First-principles data

Within r2SCAN+rVV10 shifted to the HSE06 gap, lithium lead uranium selenide (Li3Pb2USe6) (C2/m) is found to have a refractive index at long wavelengths of 2.87, an electronic permittivity of 8.24, a refractive index at 589 nm of 3.32, a birefringence at long wavelengths of 0.173, a birefringence at 589 nm of 0.311 and an onset of direct absorption at 1 per μm of 1.77 eV.